NaHf₃P₄ (0001) surface [R3̄m, rhombohedral] by DFT-r2SCAN -> surface energy 0.66 J/m^2
CuSe (0001) surface [P3̄m1, trigonal] by DFT-r2SCAN -> surface energy 0.20 J/m^2
Ra₂ScRh₃ (001) surface [Immm, orthorhombic] by DFT-r2SCAN -> surface energy 0.15 J/m^2
BiTh2N2 [I4/mmm], (103) surface by DFT-PBE -> surface energy 0.79 J/m^2
inverse perovskite Yb₃SnO (100) surface by r2SCAN+rVV10 -> surface energy 1.28 J/m^2
NaLiPtSn [F-43m], (110) surface by DFT-r2SCAN -> surface energy 0.44 J/m^2
BaAgAs (101̄2) surface [P6̄m2, hexagonal] by DFT-r2SCAN -> surface energy 0.75 J/m^2
CaCuP (0001) surface [P6₃/mmc, hexagonal] by r2SCAN+rVV10 -> surface energy 1.39 J/m^2
ThSi₂ (112) surface [I4₁/amd, tetragonal] by r2SCAN+rVV10 -> surface energy 1.12 J/m^2
Ni₁₃Sn₃Te₂ (001) surface [I4/mmm, tetragonal], non-spin-polarized by DFT-r2SCAN -> surface energy 0.43 J/m^2
Sc₃PbC (100) surface [Pm3̄m, cubic] by DFT-r2SCAN -> surface energy 1.28 J/m^2
Ac₂RuTl (001) surface [P4/mmm, tetragonal] by r2SCAN+rVV10 -> surface energy 0.98 J/m^2
La₂NH (0001) surface [R3̄m, rhombohedral] by DFT-r2SCAN -> surface energy 0.65 J/m^2
Ba₂Hf₅Be₁₂ (0001) surface [R3̄m, rhombohedral] by DFT-r2SCAN -> surface energy 0.30 J/m^2
MgNiGa₂ (010) surface [Cmcm, orthorhombic], non-spin-polarized by DFT-r2SCAN -> surface energy 1.03 J/m^2
HfZr₂ (401) surface [C2/m, monoclinic] by DFT-r2SCAN -> surface energy 1.81 J/m^2
Nd₄Ti₃O₁₂ (112̄0) surface [R3̄, rhombohedral] by DFT-r2SCAN -> surface energy 1.30 J/m^2
TaReO₆ (001) surface [C2, monoclinic] by r2SCAN+rVV10 -> surface energy 0.94 J/m^2
Sr₂ThC₆ (113̄) surface [P1̄, triclinic] by r2SCAN+rVV10 -> surface energy 0.71 J/m^2
HfMoS (001) surface [P4/nmm, tetragonal] by r2SCAN+rVV10 -> surface energy 0.31 J/m^2
CsTi₂Se₄ (0001) surface [R3̄m, rhombohedral], alternative termination by DFT-PBE -> surface energy 0.40 J/m^2
NdCuOSe (102) surface [P4/nmm, tetragonal] by DFT-r2SCAN -> surface energy 0.65 J/m^2
CsOsSn₄ (001) surface [I4/mcm, tetragonal] by DFT-PBE -> surface energy 0.20 J/m^2
CoRhO2(OH)2 [Cm], (100) surface, no spin by r2SCAN+rVV10 -> surface energy 0.53 J/m^2